Calculated properties

Al2Mg [P-3m1], neutral Mg interstitial (Mg_{i}), 24-atom cell, Al-rich; DFT (LDA) (remark: doubtful: it includes the strain energy of another functional's geometry); formation energy: 2.83 eV
ordered TiSi0.75Ge0.25 [P2/m], neutral antisite Ge on the Si sublattice (Ge_{Si}) (site 3 of 3), 32-atom cell, from the pure elements; DFT-PBE (remark: doubtful: it includes the strain energy of another functional's geometry); formation energy: 0.27 eV
1T-TiSe2 [P-3m1], neutral Ti vacancy, 27-atom cell, Ti-rich; PBE+D3(BJ); formation energy: 5.48 eV
AlGaPN [Pmm2], neutral antisite Ga on the Al sublattice (Ga_{Al}), 32-atom cell, from the pure elements; DFT-PBEsol; formation energy: 0.99 eV
SrBa2Si6 [P-1], neutral vacancy on the Sr sublattice (V_{Sr}), 36-atom cell, from the pure elements; DFT-PBEsol; formation energy: 2.78 eV
TaW3S4Se4 [P3m1], neutral Ta-on-W antisite (next to 6 Se), 36-atom cell, from the pure elements; PBE+D3(BJ); formation energy: -0.54 eV
Ru5CuAl6 [Cmmm], neutral Ru vacancy (site 1 of 3), 24-atom cell, from the pure elements; DFT-PBEsol; formation energy: 1.74 eV
TiNb2HfSi4 [R3m], neutral vacancy on the Si sublattice (V_{Si}) (next to 3 Hf and 3 Ti), 32-atom cell, from the pure elements; vdW-DF-cx (remark: doubtful: it includes the strain energy of another functional's geometry); formation energy: 2.18 eV
SiC [Imm2], neutral vacancy on the C sublattice (V_{C}), under -3% of biaxial strain in the (110) plane, 32-atom cell, C-rich; SevenNet-0 (machine-learned potential); formation energy: 2.83 eV
MoTaN2 [P3m1], neutral antisite Mo on the Ta sublattice (Mo_{Ta}) (site 1 of 2), 32-atom cell, from the pure elements; DFT-r2SCAN; formation energy: 0.88 eV
L10 NiFe [P4/mmm], neutral Ni vacancy, 32-atom cell, Fe-rich; r2SCAN+rVV10 (remark: doubtful: it includes the strain energy of another functional's geometry); formation energy: 1.96 eV
calcite CaCO3 [R-3c], neutral vacancy on the O sublattice (V_{O}), 30-atom cell, from the pure elements; DFT-r2SCAN; formation energy: 4.97 eV
ordered In0.25Ga0.75Sb [Amm2], neutral vacancy on the Sb sublattice (V_{Sb}) (next to 4 Ga), 32-atom cell, from the pure elements; r2SCAN+D3(BJ)-ATM; formation energy: 3.53 eV
Sn2Si6C7Ge [P3m1], neutral vacancy on the C sublattice (V_{C}) (site 7 of 7), 48-atom cell, from the pure elements; DFT-PBE (remark: doubtful: it includes the strain energy of another functional's geometry); formation energy: 3.80 eV
HfNb2O6 [P4_2/mnm], neutral vacancy on the Hf sublattice (V_{Hf}), 36-atom cell, from the pure elements; PET-OMat-S (machine-learned potential); formation energy: 4.09 eV
WNbTe4 [P-6m2], neutral vacancy on the Te sublattice (V_{Te}) (next to 3 W), 24-atom cell, from the pure elements; rev-vdW-DF2; formation energy: 3.18 eV